Simulation summary

## Hf2NbWC4 in R-3m
r2SCAN results
total magnetic moment per atom: 0.0 Bohr magnetons per atom

## alpha-yttrium fluorosulfide
r2SCAN results
total magnetic moment per atom: 0.0 Bohr magnetons per atom

## Sc3Al in P63/mmc, No. 194
r2SCAN results
bulk modulus B_0: 69 GPa

## Cd4(SH)S3Br in P21/m, No. 11
r2SCAN+rVV10 results
theoretical density: 4.45 g cm⁻³
decomposition energy ΔE_d (compound minus competing phases): 20 meV/atom
atomization energy per atom: 2.85 eV per atom

## LiY6Mg22 in Fm-3m, No. 225
r2SCAN results
total magnetic moment per atom: 0.0 Bohr magnetons per atom

## Mg2PdO4 in P1, No. 1
r2SCAN results
theoretical density: 4.77 g cm⁻³
decomposition energy ΔE_d (compound minus competing phases): 36 meV/atom
atomization energy per atom: 4.61 eV per atom

## Li2Cu4Cd4ZnIn4GeSe16 in Pmm2, No. 25
r2SCAN+rVV10 results
theoretical density: 5.39 g cm⁻³
decomposition energy ΔE_d (compound minus competing phases): 37 meV/atom
atomization energy per atom: 3.29 eV per atom

## Y3Ge5Br in I-4m2, No. 119
r2SCAN+rVV10 results
bulk modulus B_0: 66 GPa

## SnSb2Te in R3m, No. 160
r2SCAN+rVV10 results
bulk modulus B_0: 33 GPa

## K3NaO (211) in Pm-3m, No. 221
r2SCAN results
surface energy: 0.0 J/m2

## Ti2GeO6 in I41/amd, No. 141
HSEsol results
theoretical energy band gap: 3.9 eV

## NdAgCl4 in P3, No. 143
r2SCAN+rVV10 results
shear modulus G: 18 GPa
E-modulus: 49 GPa

## Ca15GeSi16N32 in P1, No. 1
r2SCAN+rVV10 results
theoretical density: 3.33 g cm⁻³
decomposition energy ΔE_d (compound minus competing phases): 31 meV/atom
atomization energy per atom: 5.63 eV per atom

## LaCoSi in P4/nmm, No. 129
r2SCAN results
volume: 20 Å³ per atom

## actinium iodide in P-6, No. 174
r2SCAN+rVV10 results
theoretical density: 5.35 g cm⁻³
decomposition energy ΔE_d (compound minus competing phases): 40 meV/atom
atomization energy per atom: 3.85 eV per atom

## LaNiIrAs2 (100) in P4/nmm, No. 129, NM calculation
r2SCAN results
surface energy: 1.0 J/m2